When Sr2YBiO2Te3 in Cm is calculated with r²SCAN, the electron effective mass is 0.74 m_0.